We ran r²SCAN on Cl trapped at a vacancy of Si in ZrSi2 (Cmcm) (the lowest of the inequivalent Si sites, Cl next to 10 Si and 4 Zr) and found that its energy quantum of the softest of the three localised chlorine vibrations with the host held fixed is 17 meV, its ħω_2 of Cl in the frozen host (ω1 ≤ ω2 ≤ ω3) is 23 meV and its highest vibrational mode energy ħω of Cl (host atoms fixed) is 24 meV.